compound; symmetry; functional; lowest optical phonon at the zone centre (negative if imaginary) [cm⁻¹]
CoZnAl2; Cmcm; PBEsol; 88.93
Fe2Sn; P-3m1; PET-OMat-S (machine-learned potential); 94.90